Computed values

1. gaseous NbCl2, name: niobium dichloride: binary-encounter-Bethe (BEB) theory on G0W0 levels//ωB97X-D3(BJ) (remark: not checked against measurements) total electron ionization cross section at 70 eV 12.4 Å², total electron ionization cross section at 100 eV 11.8 Å², total electron ionization cross section at 200 eV 9.07 Å², total electron ionization cross section at 500 eV 5.20 Å², total electron ionization cross section at 1000 eV 3.12 Å²
2. gaseous S(OH)(OEt), name: ethoxo(hydroxo)sulfur: binary-encounter-Bethe (BEB) theory on G0W0 levels//ωB97X-D3(BJ) (remark: not checked against measurements) total electron ionization cross section at 70 eV 12.9 Å², total electron ionization cross section at 100 eV 12.8 Å², total electron ionization cross section at 200 eV 10.4 Å², total electron ionization cross section at 500 eV 6.18 Å², total electron ionization cross section at 1000 eV 3.77 Å²
3. gaseous TiCl2(NH2), name: amidodichlorotitanium: binary-encounter-Bethe (BEB) theory on G0W0 levels//ωB97X-D3(BJ) (remark: not checked against measurements) total electron ionization cross section at 70 eV 13.3 Å², total electron ionization cross section at 100 eV 12.9 Å², total electron ionization cross section at 200 eV 10.2 Å², total electron ionization cross section at 500 eV 5.98 Å², total electron ionization cross section at 1000 eV 3.62 Å²
4. gaseous MoCl4, name: molybdenum tetrachloride: binary-encounter-Bethe (BEB) theory on G0W0 levels//ωB97X-D3(BJ) (remark: not checked against measurements) total electron ionization cross section at 70 eV 18.2 Å², total electron ionization cross section at 100 eV 17.5 Å², total electron ionization cross section at 200 eV 13.6 Å², total electron ionization cross section at 500 eV 7.86 Å², total electron ionization cross section at 1000 eV 4.73 Å²
5. gaseous VI2, name: vanadium diiodide: binary-encounter-Bethe (BEB) theory on G0W0 levels//ωB97X-D3(BJ) (remark: not checked against measurements) total electron ionization cross section at 70 eV 14.5 Å², total electron ionization cross section at 100 eV 13.4 Å², total electron ionization cross section at 200 eV 10.1 Å², total electron ionization cross section at 500 eV 5.74 Å², total electron ionization cross section at 1000 eV 3.44 Å²
6. gaseous Se(SiH3), name: (silyl)selenium: binary-encounter-Bethe (BEB) theory on G0W0 levels//ωB97X-D3(BJ) (remark: not checked against measurements) total electron ionization cross section at 70 eV 9.06 Å², total electron ionization cross section at 100 eV 8.30 Å², total electron ionization cross section at 200 eV 6.02 Å², total electron ionization cross section at 500 eV 3.30 Å², total electron ionization cross section at 1000 eV 1.94 Å²
7. gaseous GeH(OMe)2, name: hydridodimethoxogermanium: binary-encounter-Bethe (BEB) theory on G0W0 levels//ωB97X-D3(BJ) (remark: not checked against measurements) total electron ionization cross section at 70 eV 13.4 Å², total electron ionization cross section at 100 eV 13.2 Å², total electron ionization cross section at 200 eV 10.6 Å², total electron ionization cross section at 500 eV 6.29 Å², total electron ionization cross section at 1000 eV 3.83 Å²
8. gaseous ScCl2(NHMe), name: dichloro(methylamido)scandium: binary-encounter-Bethe (BEB) theory on G0W0 levels//ωB97X-D3(BJ) (remark: not checked against measurements) total electron ionization cross section at 70 eV 16.2 Å², total electron ionization cross section at 100 eV 15.6 Å², total electron ionization cross section at 200 eV 12.2 Å², total electron ionization cross section at 500 eV 7.11 Å², total electron ionization cross section at 1000 eV 4.29 Å²
9. gaseous AlMe3(NH3), name: amminetrimethylaluminium: binary-encounter-Bethe (BEB) theory on G0W0 levels//ωB97X-D3(BJ) (remark: not checked against measurements) total electron ionization cross section at 70 eV 17.1 Å², total electron ionization cross section at 100 eV 16.3 Å², total electron ionization cross section at 200 eV 12.5 Å², total electron ionization cross section at 500 eV 7.14 Å², total electron ionization cross section at 1000 eV 4.28 Å²
10. gaseous SiF2(OtBu), name: (tert-butoxo)difluorosilicon: binary-encounter-Bethe (BEB) theory on G0W0 levels//ωB97X-D3(BJ) (remark: not checked against measurements) total electron ionization cross section at 70 eV 17.0 Å², total electron ionization cross section at 100 eV 17.1 Å², total electron ionization cross section at 200 eV 14.2 Å², total electron ionization cross section at 500 eV 8.68 Å², total electron ionization cross section at 1000 eV 5.35 Å²
11. gaseous Se(CF3)Cl, name: chloro(trifluoromethyl)selenium: binary-encounter-Bethe (BEB) theory on G0W0 levels//ωB97X-D3(BJ) (remark: not checked against measurements) total electron ionization cross section at 70 eV 11.6 Å², total electron ionization cross section at 100 eV 11.7 Å², total electron ionization cross section at 200 eV 9.81 Å², total electron ionization cross section at 500 eV 6.06 Å², total electron ionization cross section at 1000 eV 3.76 Å²
12. gaseous In(OMe), name: methoxoindium: binary-encounter-Bethe (BEB) theory on G0W0 levels//ωB97X-D3(BJ) (remark: not checked against measurements) total electron ionization cross section at 70 eV 9.73 Å², total electron ionization cross section at 100 eV 9.63 Å², total electron ionization cross section at 200 eV 7.98 Å², total electron ionization cross section at 500 eV 4.91 Å², total electron ionization cross section at 1000 eV 3.05 Å²
13. gaseous EtSH, name: ethanethiol: binary-encounter-Bethe (BEB) theory on G0W0 levels//ωB97X-D3(BJ) (remark: not checked against measurements) total electron ionization cross section at 70 eV 10.3 Å², total electron ionization cross section at 100 eV 9.82 Å², total electron ionization cross section at 200 eV 7.54 Å², total electron ionization cross section at 500 eV 4.30 Å², total electron ionization cross section at 1000 eV 2.58 Å²
14. gaseous InCl(OH), name: chloro(hydroxo)indium: binary-encounter-Bethe (BEB) theory on G0W0 levels//ωB97X-D3(BJ) (remark: not checked against measurements) total electron ionization cross section at 70 eV 9.82 Å², total electron ionization cross section at 100 eV 9.69 Å², total electron ionization cross section at 200 eV 7.99 Å², total electron ionization cross section at 500 eV 4.90 Å², total electron ionization cross section at 1000 eV 3.04 Å²
15. gaseous Sb(OH)(OiPr)2, name: hydroxodiisopropoxoantimony: binary-encounter-Bethe (BEB) theory on Hartree-Fock orbitals with an ωB97M-V threshold (remark: not checked against measurements) total electron ionization cross section at 70 eV 23.3 Å², total electron ionization cross section at 100 eV 23.2 Å², total electron ionization cross section at 200 eV 18.9 Å², total electron ionization cross section at 500 eV 11.3 Å², total electron ionization cross section at 1000 eV 6.87 Å²
16. gaseous Ge(SH)2, name: bis(sulfanyl)germanium: binary-encounter-Bethe (BEB) theory on G0W0 levels//ωB97X-D3(BJ) (remark: not checked against measurements) total electron ionization cross section at 70 eV 12.5 Å², total electron ionization cross section at 100 eV 11.4 Å², total electron ionization cross section at 200 eV 8.34 Å², total electron ionization cross section at 500 eV 4.58 Å², total electron ionization cross section at 1000 eV 2.70 Å²
17. gaseous CuCl(C2H4), name: chloro(ethylene)copper: binary-encounter-Bethe (BEB) theory on G0W0 levels//ωB97X-D3(BJ) (remark: not checked against measurements) total electron ionization cross section at 70 eV 11.5 Å², total electron ionization cross section at 100 eV 11.8 Å², total electron ionization cross section at 200 eV 10.2 Å², total electron ionization cross section at 500 eV 6.66 Å², total electron ionization cross section at 1000 eV 4.24 Å²
18. gaseous PH2(NiPr2), name: (diisopropylamino)phosphine: binary-encounter-Bethe (BEB) theory on Hartree-Fock orbitals with an ωB97M-V threshold (remark: not checked against measurements) total electron ionization cross section at 70 eV 22.1 Å², total electron ionization cross section at 100 eV 21.4 Å², total electron ionization cross section at 200 eV 16.9 Å², total electron ionization cross section at 500 eV 9.81 Å², total electron ionization cross section at 1000 eV 5.92 Å²
19. gaseous VO(OiPr), name: isopropoxooxovanadium: binary-encounter-Bethe (BEB) theory on G0W0 levels//ωB97X-D3(BJ) (remark: not checked against measurements) total electron ionization cross section at 70 eV 16.3 Å², total electron ionization cross section at 100 eV 16.3 Å², total electron ionization cross section at 200 eV 13.4 Å², total electron ionization cross section at 500 eV 8.16 Å², total electron ionization cross section at 1000 eV 5.02 Å²
20. gaseous AlMe2(SiH3), name: dimethyl(silyl)aluminium: binary-encounter-Bethe (BEB) theory on G0W0 levels//ωB97X-D3(BJ) (remark: not checked against measurements) total electron ionization cross section at 70 eV 14.8 Å², total electron ionization cross section at 100 eV 13.8 Å², total electron ionization cross section at 200 eV 10.3 Å², total electron ionization cross section at 500 eV 5.76 Å², total electron ionization cross section at 1000 eV 3.42 Å²
21. gaseous RhI4, name: rhodium tetraiodide: binary-encounter-Bethe (BEB) theory on G0W0 levels//ωB97X-D3(BJ) (remark: not checked against measurements) total electron ionization cross section at 70 eV 27.8 Å², total electron ionization cross section at 100 eV 25.7 Å², total electron ionization cross section at 200 eV 19.1 Å², total electron ionization cross section at 500 eV 10.7 Å², total electron ionization cross section at 1000 eV 6.33 Å²
22. gaseous GaCpCl2, name: dichloro(cyclopentadienyl)gallium: binary-encounter-Bethe (BEB) theory on G0W0 levels//ωB97X-D3(BJ) (remark: not checked against measurements) total electron ionization cross section at 70 eV 21.1 Å², total electron ionization cross section at 100 eV 20.4 Å², total electron ionization cross section at 200 eV 16.2 Å², total electron ionization cross section at 500 eV 9.68 Å², total electron ionization cross section at 1000 eV 5.95 Å²
23. gaseous SnH(NH2)3, name: triamidohydridotin: binary-encounter-Bethe (BEB) theory on G0W0 levels//ωB97X-D3(BJ) (remark: not checked against measurements) total electron ionization cross section at 70 eV 12.9 Å², total electron ionization cross section at 100 eV 12.5 Å², total electron ionization cross section at 200 eV 9.79 Å², total electron ionization cross section at 500 eV 5.69 Å², total electron ionization cross section at 1000 eV 3.43 Å²
24. gaseous InCl(NMe3), name: chloro(trimethylamine)indium: binary-encounter-Bethe (BEB) theory on G0W0 levels//ωB97X-D3(BJ) (remark: not checked against measurements) total electron ionization cross section at 70 eV 19.9 Å², total electron ionization cross section at 100 eV 19.3 Å², total electron ionization cross section at 200 eV 15.3 Å², total electron ionization cross section at 500 eV 9.05 Å², total electron ionization cross section at 1000 eV 5.52 Å²